Simulation summary

unmodified GaN (10-10) surface, ordered monolayer of the phosphonic acid C10H6F17O3P (R-PO(OH)2 → RPO3H* + H*, R = 1H,1H,2H,2H-perfluorodecyl, H* on a surface anion), 2.03 molecules per square nanometre, with 1 in the computational cell by r2SCAN+rVV10 on rev-vdW-DF2 geometries (remark: this kind of calculation missed its lab check; such changes were mostly too negative; protons moved, so the layer isn't quite the equation's product) → ΔWF upon coating (vacuum-level offset, band bending not included) 0.69 eV
amorphous InGaZnO_x (In/Ga/Zn molar ratio 2/3/1), O atom (of a hydroxyl; neighbours Ga at 2.03 Å (which has 5 O), Ga at 2.05 Å (6 O), Ga at 2.28 Å (6 O); H at 0.978 Å; 0.98 Å from the defect) at interstitial H (charge +1; as a hydroxyl; nearest metals Ga at 2.4 Å, Ga at 2.5 Å, In at 2.7 Å, Ga at 2.9 Å and Ga at 3.0 Å), broadened by 1 eV, energy scale aligned to the experimental peak of ZnO by r2SCAN with half a core hole (remark: not checked against measurements; a learned potential made the glass) → cross section at the 1st of 2 maxima in the O K-edge NEXAFS spectrum 1.17 Mb, maximum cross-section σ_max of O K-edge absorption peak 2 of 2 1.58 Mb